DFT results

r2SCAN+rVV10 gives AgBi4Cu3O4S4 [P-42m] a volumetric mass density of 8.46 g/cm³, an energy above the lowest-energy combination of other phases of 17 meV per atom and a cohesive energy of the solid of 3.87 eV atom⁻¹. DFT-r2SCAN gives tetragonal Sr3TiGeO7 [No. 107] a formation energy of -2.99 eV atom⁻¹. phonons alone in r2SCAN, at 300 K gives rhombohedral Li3Pd4Be16Al [No. 160] a phonon-limited electrical resistivity at 300 K of 17.77 micro-ohm cm. PBEsol, with the gap widened to HSE06's predicts that 2H-LiTaSe2 [No. 194] (carriers: holes) has a high-frequency dielectric constant with the band gap corrected to the HSE06 value of 11.4 and a static relative permittivity εr with the bandgap opened to match HSE06 of 14.6. Boltzmann equation in r2SCAN predicts that tetragonal Y2Bi4O8Te [No. 123] (temperature: 300) has a BTE-calculated mean phonon thermal conductivity κph at 300 K using the r²SCAN functional of 3.01 W/(m K), a 300 K lattice thermal conductivity (LTC) in the lowest-κ direction from r2SCAN Boltzmann transport calculations of 0.76 W/(m K), an anisotropy factor κ_lat(max)/κ_lat(min) at T = 300 K from the BTE with the r2SCAN meta-GGA of 5.46, an average phonon linewidth-to-frequency ratio at 300 K from the Boltzmann transport equation with r2SCAN of 4.38 % and an off-diagonal share of the lattice thermal conductivity at 300 K from r2SCAN Boltzmann transport of 11.80 %. G0W0@r2SCAN (with r2SCAN's spin-orbit coupling added) gives vacancy-ordered double perovskite Cs2SnCl6 a computed spin-orbit-corrected G0W0 minimum direct gap of 5.62 eV and a lowest direct bandgap relative to the fundamental bandgap (one-shot GW with spin-orbit interaction) of 0.00 eV. r2SCAN+rVV10 predicts that monoclinic PbBi3 [No. 12] has a volumetric mass density of 10.24 g/cm³, an energy above the lowest-energy combination of other phases of 35 meV per atom, a cohesive energy of the solid of 2.65 eV atom⁻¹ and a N(EF) of 0.22 per eV per atom. r2SCAN, from the optical spectrum predicts that ζ-Mn2N [Pbcn] has an intraband plasma frequency of 1.64 eV. r2SCAN+rVV10 predicts that monoclinic Hg2GaTe3I [No. 8] has a computed band-gap energy of 1.17 eV. DFT-r2SCAN predicts that the (310) surface plane of orthorhombic CaNb2O6 [No. 60] has a surface formation energy of 1.08 J m⁻². r2SCAN, from the optical spectrum predicts that monoclinic NbTeS4 [No. 14] has an intraband plasma frequency of 4.33 eV. r2SCAN+U gives monoclinic Ca2CrRuO6 [No. 14] a mean atomic volume of 11.0 Å³/atom.